First-principles data

| crystal | system | method | remark | result |
|---|---|---|---|---|
| O2 adsorbed on Ru(0001) already carrying 2.9 PF3 adsorbates per square nanometre | simulation cell of 1.02 nm² in the surface plane | rev-vdW-DF2 | an adsorbed state may be short-lived | net Bader charge of the adsorbate -0.89 e; adsorption-induced work function change 0.13 eV; upper end of the adsorbate's harmonic vibrational spectrum 544 1/cm |
| BH2 adsorbed on Mo(110) already carrying 4.5 N(CH3)2 adsorbates per square nanometre | simulation cell of 1.12 nm² in the surface plane | rev-vdW-DF2 | the layer rearranges into a higher form than its reference, and a lower one may exist | net Bader charge of the adsorbate -0.74 e; adsorption-induced work function change 0.11 eV; upper end of the adsorbate's harmonic vibrational spectrum 2470 1/cm |
| atomic I adsorbed on Si-terminated Mo3Si(110) precovered with 7.4 Br per nm² | 1.35 nm² cell | rev-vdW-DF2 | the layer rearranges into a higher form than its reference, and a lower one may exist | net Bader charge of the adsorbate -0.27 e; adsorption-induced work function change -0.05 eV; upper end of the adsorbate's harmonic vibrational spectrum 126 1/cm |
| F2 on fluorinated bixbyite In2O3(111) (3.4 bridging F/nm²) | non-dissociative adsorption, θ = 0.56 nm⁻² | r2SCAN+rVV10 | at best metastable, as a reacted form is lower in r2SCAN+rVV10 | net Bader charge of the adsorbate -0.37 e; ΔE_vac on adsorption 0.36 eV |
| IrH(CO)4 adsorbed on Ir(111) already carrying 5.8 NH adsorbates per square nanometre | simulation cell of 1.03 nm² in the surface plane | rev-vdW-DF2 | the layer rearranges into a higher form than its reference, and a lower one may exist; an adsorbed state may be short-lived | net Bader charge of the adsorbate -0.48 e; adsorption-induced work function change 0.95 eV; upper end of the adsorbate's harmonic vibrational spectrum 2026 1/cm |
| CH3 adsorbed on Rh(211) already carrying 2.8 CH2CHCH2 adsorbates per square nanometre | simulation cell of 1.07 nm² in the surface plane | rev-vdW-DF2 | - | net Bader charge of the adsorbate -0.23 e; adsorption-induced work function change -0.10 eV; upper end of the adsorbate's harmonic vibrational spectrum 2998 1/cm |